| formula | space group | system | method | remark | result |
|---|---|---|---|---|---|
| clean Ru(0001) | - | N atom (bonded to Ru of the surface) of reacted NF3 (split into N (on Ru) and 3 × F (on Ru)), coverage 0.99 per nm² | RPBE ΔSCF on r2SCAN+rVV10 geometries | not checked against measurements; other products may be lower | E_B(N 1s) + Φ(adsorbate-free surface) − E_B(N 1s of N bonded to 3 F in gas-phase NF3) -12.14 eV |
| clean Si(111)-2×2 with adatoms | - | band of the twist of SiH2 bonded to Cl and Si (one mode per cell) at the reacting site after the step SiH2Cl2(g) → SiH2Cl* + Cl* (at an adatom and the nearest rest atom (bare Si and bare Si)), 1.5 nm² cell | r2SCAN+rVV10 | the product may have lower forms | band position (harmonic approximation) 686 1/cm; harmonic wavenumber ν̃ of the deuterated analogue (D instead of H) 493 1/cm |
| amorphous InGaZnO4 with 6.9 OH groups/nm² | - | surface In atom (bonded to 4 O, and to I of the adsorbate; 0.7 Å below the adsorbate-free surface's top heavy atom) beside reacted SiH2I2 (split into SiH2 (on O), I (on Zn) and I (on In)), coverage 0.86 per nm² | r2SCAN ΔSCF on r2SCAN+rVV10 geometries | its lab check passed, but had no case like this; one small patch, and a learned potential made the glass; the surface is metastable, as it has a lower form; its calibration, in a metal, may not carry over; other products may be lower | In 3d5/2 core-level binding energy (CLBE, from the surface's pre-adsorption vacuum level, aligned to one measured peak) 449.73 eV |
| one N atom replacing one O atom in amorphous In-Ga-Zn oxide (In:Ga:Zn atomic ratio 2:1:2) | - | at an O site originally bonded to Ga at 1.94 Å, Zn at 1.98 Å, Zn at 1.99 Å, In at 2.22 Å | HISS | a learned potential made the glass; not checked against measurements, and a related check on crystals missed; a single hole may be bound too weakly; one site in one model; includes a lasting rearrangement of the glass | effective correlation energy U -0.29 eV |
| gas-phase reaction GeMe4 + H2O → GeMe3(OH) + CH4 | - | - | transition-state theory on PBE0-D3(BJ) | not checked against measurements; the barrier from the reactants' complex may be much higher | log10 of the effective first-order rate constant in s⁻¹ for 100 Pa of coreactant at 200 °C -18.7; log10 of the effective first-order rate constant in s⁻¹ for 100 Pa of coreactant at 300 °C -14.8; log10 of the effective first-order rate constant in s⁻¹ for 100 Pa of coreactant at 400 °C -12.1 |
| CH2C(CH)CH2_ads → CH2C(CH)CH_ads + H_ads step on the Ru/Si-terminated surface of CsCl-type RuSi(110) | - | - | harmonic transition-state theory on optB88-vdW//rev-vdW-DF2 | the same calculation in rev-vdW-DF2 missed its lab check on barriers | log10 of the forward rate coefficient in s⁻¹ at 200 °C 4.4; log10 of the forward rate coefficient in s⁻¹ at 300 °C 5.9; log10 of the forward rate coefficient in s⁻¹ at 400 °C 6.9; log10 k_b (s⁻¹ per site, unit coverages) at 300 °C 9.8 |
| Si(001)-2×1 surface with a single subsurface Ge atom beneath the reactive site, otherwise clean | - | reaction BH2* → BH* + H* (decomposition of an adsorbed fragment; the group's H moves to a surface Si atom that is three or more bonds from its site, and its B atom bonds to a surface Si atom that is two bonds from its site) at the two atoms of one dimer (Si-BH2 and Si-H), 2.36 nm² cell | HSE06-D3(BJ)//r2SCAN+rVV10 | r2SCAN+rVV10 missed its lab check on barriers; a spin crossing wasn't calculated; a structure isn't fully relaxed; the path was followed in a higher electronic state; the surface rearranged as it relaxed | activation energy barrier (E_a) 2.13 eV; activation energy for the back reaction 2.58 eV |
| reaction Al(N(CH3)3)* → Al* + N(CH3)3* on Rh(111) precovered with 9.9 AlCl per nm² | - | 1.01 nm² cell | rev-vdW-DF2 | this method missed its lab check on clean surfaces' barriers; the saddle has no imaginary mode on a rigid slab; the surface itself rearranges; the layer rearranges into a higher form than its reference, and a lower one may exist; it binds differently on the clean surface | E_TS(covered) − E_TS(clean), both relative to the gas phase 1.65 eV |
| gas-phase reaction AlMe2Cl → AlMeCl + Me | - | - | ωB97M(2)//PBE0-D3(BJ) | not checked against measurements | bond dissociation enthalpy (BDE) at 298 K 351.9 kJ/mol |
| amorphous In-Ga-Zn-O (In:Ga:Zn = 3:1:2) | - | In atom (bonded to 5 O; 3.76 Å from the defect) at an O vacancy holding one H (charge +1; as H on metal; the missing O was bonded to 2 In and 1 Ga; nearest metals In at 2.0 Å, In at 2.4 Å, Ga at 2.4 Å, Ga at 3.2 Å and Zn at 3.5 Å) | r2SCAN meta-GGA | such values missed their lab check, which had only other elements; a learned potential made the glass | indium-115 quadrupolar coupling C_Q -326 MHz; EFG asymmetry parameter η 0.61 |
| water molecule taken up intact or as two OH groups by an amorphous oxide of indium, gallium and zinc in the atomic ratio 4:2:3 | - | charge 0, as two hydroxyls, with O bonded to Zn at 2.00 Å, In at 2.28 Å, In at 2.30 Å, and O bonded to Ga at 1.92 Å, In at 2.25 Å | r2SCAN meta-GGA | a learned potential made the glass | highest harmonic vibrational frequency of the defect atoms (host fixed) 3708 1/cm; average Bader charge of those O atoms -1.26 e |
| gaseous Ge(OMe)3 | - | name: trimethoxogermanium | ωB97X-D3(BJ) | - | distance between the central Ge atom and a coordinating O atom 1.779 Å; angle between two Ge–O bonds 106 deg |
| amorphous Si2N2O with 1.7 NH2, 3.4 OH and 3.4 NH per nm² | - | band of the rock of NH2 bonded to Si (mixed with the bend of OH bonded to Si; the lower in wavenumber of 2 such; one mode per cell), 1.2 nm² cell | DFT (PBEsol) | such values missed their lab check in r2SCAN+rVV10; one small patch, and a learned potential made the glass | band position (harmonic approximation) 833 1/cm |
| gas-phase dissociative electron attachment e⁻ + AlCl2(Me-amd) → AlCl2 + Me-amd⁻ | - | Me-amd: N,N'-dimethylacetamidinato | r2SCAN-D4//ωB97X-D3(BJ) | not checked against measurements | E_th (thermochemical, 0 K) 3.48 eV |
| a-HfSiO4 | - | reaction Hf-O + NH3 → Hf-NH2 + H-O of one molecule with one Hf-O bond, at one 1.93 Å bond picked for a low transition state, with the attacked Hf bonded to 6 O, and the leaving O to 2 Hf at an angle of 144° to the bond | rev-vdW-DF2 on r2SCAN+rVV10 geometries | barely checked against measurements; a learned potential made the glass; other bonds change too; probably about 0.2 eV too low, to judge by coupled cluster on molecules; the search is unsure in glasses with a metal; the attacked bond doesn't fully break | E(TS) − E(free molecule) − E(empty glass) -0.14 eV |
| dissociation of adsorbed CN into adsorbed C and N atoms on the Al/Ni-terminated NiAl(110) surface | - | - | r2SCAN+rVV10//rev-vdW-DF2 | not checked against measurements | energy of reaction with all species adsorbed separately 0.13 eV |
| extra Mo atom in porous organosilicate dielectric (SiCOH) with 2 CH3 : 3 Si | - | charge +1, mean over cells | r2SCAN meta-GGA | not checked against measurements; the glass is a bond-switching model; an electronic state is unsure; a saddle is unconfirmed; a lower path may be missing | overall barrier to travel 10 Å from the most stable position 2.40 eV |
| 2H-MoS2 | - | Cu interstitial (Cu_i), in the growth that favours it most, with chemical potentials relative to the elements of 0 eV for Cu | r2SCAN+rVV10 with HSE06 band edges + a hydrogenic model with r2SCAN's band mass | a lower state may be missing; not checked against measurements | defect formation energy ΔH_D,q (q = 0, E_F = E_V) 1.52 eV |
| 4H-SiC(000-1) with all other surface sites terminated by H | - | reaction CH3* + H* → CH2* + H2(g) (elimination from an adsorbed fragment; the group's H leaves with the other site's H) at two neighbouring top atoms (C-CH3 and C-H), 0.98 nm² cell | r2SCAN+rVV10 | its k-points omit Γ, so the gap may be too wide | highest occupied level of the slab relative to the vacuum level before the reaction -4.23 eV; energy of the slab's lowest unoccupied state relative to the vacuum level before reaction -1.00 eV; highest occupied level of the slab relative to the vacuum level after the reaction and removal of any gaseous product -4.05 eV |
| beta-Si3N4 | P63/m, #176 | Cr substituting for Si (CrSi), charge -2, spin 2, about Cs symmetry, nucleus: N with 2 Si at 1.64 Å and 1 Cr at 2.00 Å, 2.0 Å from the atom with the most spin, mean of 2 alike | PBEsol on HSE06 geometries | - | ¹⁴N Fermi contact hyperfine constant -1.27 MHz; nitrogen-14 anisotropic hyperfine parameter (A∥ − a)/2 -0.30 MHz; C_Q(¹⁴N) 0.94 MHz; local spin population from Voronoi analysis 0.080 electrons |
| pseudomorphic W on Ir(110) | - | - | rev-vdW-DF2 | the same calculation in r2SCAN+rVV10 missed its lab check on wetting | layer 1 addition energy per atom, relative to the equilibrium bulk metal (negative: wets) -0.11 eV; differential formation energy per atom of monolayer 2 (reference: unstrained bulk metal) 0.48 eV; differential formation energy per atom of monolayer 3 (reference: unstrained bulk metal) 0.26 eV; surface energy change Δγ at 1 ML, with the film metal referenced to its bulk -0.17 J m⁻²; −E_ads per atom for the first monolayer, relative to free atoms (positive = bound) 8.84 eV; first-monolayer subsurface energy relative to the surface overlayer, per atom (negative if burial is favoured) -0.71 eV |
| the gas-phase reaction Rh(hfac)(C2H4)2 → Rh(C2H4)2 + hfac | - | hfac: hexafluoroacetylacetonato | a collision-limit estimate on CCSD(T)//PBE0-D3(BJ) | not checked against measurements | log10(k∞,max/s⁻¹) at 200 °C -24.2; log10(k∞,max/s⁻¹) at 300 °C -16.2; log10(k∞,max/s⁻¹) at 400 °C -10.6 |
| amorphous HfO2 with 6.7 OH/nm² | - | (cyclopentadienyl)tris(dimethylamido)hafnium adsorbed on a full inhibitor layer of (dimethylamino)trimethylsilane (bound by SiMe3(NMe2) + H* → SiC3H9* + C2H7N; 2.5 per nm²), 1.19 nm² cell | HSE06-D3(BJ)//r2SCAN+rVV10 | not checked against measurements; one patch of a glass that a learned potential made | adsorption energy of the intact molecule, negative when bound -0.96 eV |
| the gas-phase dissociation MoO2MeCl⁻ → MoO2Me + Cl⁻ | - | - | ωB97M-V//ωB97X-D3(BJ) | not checked against measurements | ΔE of dissociation at 0 K 3.16 eV |